According to HSE06 hybrid DFT, a 2D form of germanium selenide (GeSe) (both in-plane lattice constants changed by +3%) has a VBM depth below vacuum of 4.97 eV.

According to HSE06 hybrid DFT, a 2D form of ordered W0.5Mo0.5Se2 (uniaxial Δa/a0 = +2.25%, with a the shortest lattice vector) has a VBM depth below vacuum of 5.65 eV.

At the GGA-PBE level, a 2D form of ordered W0.5Mo0.5S2 shows a VBM depth below vacuum of 5.81 eV.

According to GGA-PBEsol, a 2D form of BiSbSe4Sn (remark: doubtful) has a VBM depth below vacuum of 5.44 eV.